## Si-I, substitutional Te neighboring substitutional Ge (Te_Si–Ge_Si), charge +1, spin 1/2, about C3v symmetry, nucleus: Si with 4 Si at 2.35 to 2.36 Å, 5.73 Å from the atom with the most spin, mean of 3 alike
PBEsol on HSE06 geometries results
remark: probably depends on the cell's size; sensitive to the k-mesh; the isotropic part lacks core polarization
isotropic ²⁹Si hyperfine coupling a: -18.2 MHz
axial ²⁹Si hyperfine coupling b (A∥ = a + 2b): -0.24 MHz

## zircon-type HfSiO4, Mn substitutional on Hf (Mn_Hf), charge -1, spin 2, about C2v symmetry, nucleus: Si with 4 O at 1.63 to 1.64 Å, 3.62 Å from the atom with the most spin, mean of 2 alike
hybrid DFT (HSE06) results
remark: the isotropic part lacks core polarization
isotropic ²⁹Si hyperfine coupling a: -2.23 MHz
axial ²⁹Si hyperfine coupling b (A∥ = a + 2b): -0.42 MHz